{"formula": "substrate-free Hf₀.₅Zr₀.₅O₂ film with a thickness of 5 cation layers, cut parallel to the (111) plane of the polar Pca21 crystal", "case": "polar axis c, Hf and Zr in alternate planes, at -1.5% biaxial strain, bare", "xc": "r2SCAN+rVV10", "remark": "not checked against measurements", "normalised mid-film polar displacement δ/δ_bulk along the bulk displacement direction [%]": 74, "magnitude of the in-plane cation–anion polar displacement at the film center [Å]": 0.223, "polar displacement of cations relative to anions at the film center, toward the positive surface [Å]": 0.068}
{"formula": "substrate-free HfO₂ film with a thickness of 5 cation layers, cut parallel to the (110) plane of the polar Pca21 crystal", "case": "polar axis c, bare", "xc": "r2SCAN+rVV10", "remark": "not checked against measurements", "normalised mid-film polar displacement δ/δ_bulk along the bulk displacement direction [%]": 99, "magnitude of the in-plane cation–anion polar displacement at the film center [Å]": 0.284, "magnitude of the cation off-centring relative to the anions, perpendicular to the surface, at the centre of the film [Å]": 0.004}